crystal & space group & case & functional & remark & result \\
\hline
ScMg3AlO6 & R3m & - & rigid-ion Morse (force field) & - & elastic stiffness c44 43.99 GPa; isotropic Poisson ratio (VRH) 0.356; longitudinal sound velocity v_l (polycrystalline) 8.372 km/s; transverse acoustic velocity v_T in polycrystalline form 3.961 km/s; Debye temperature Θ_D from the average sound velocity 592.7 K \\
rhombohedral Ta₅C₄N & No. 166 & - & GGA-PBEsol & without LO-TO splitting & highest phonon wavenumber at q = 0 (without LO–TO splitting) 687 1/cm \\
rhombohedral HgIn₄Sb₄Te & No. 160 & - & PET-OMat-S (machine-learned potential) & - & incompressibility 36 GPa \\
hexagonal RbLiWO₄ & No. 173 & same cell size and shape as RbLiCrO₄ & PET-OMat-S (machine-learned potential) & - & G_H 12.87 GPa; E_VRH 35.04 GPa; elastic stiffness c11 54.51 GPa; elastic stiffness c12 34.23 GPa; elastic stiffness c13 32.25 GPa; elastic stiffness c33 75.67 GPa \\